Simulation summary

1. Bi2La3Te [Immm, orthorhombic]: r²SCAN 555 nm reflectivity contrast between light polarizations 1 points
2. ordered ScSe0.8S0.2 [I4/m, tetragonal]: r²SCAN 555 nm reflectivity contrast between light polarizations 21 points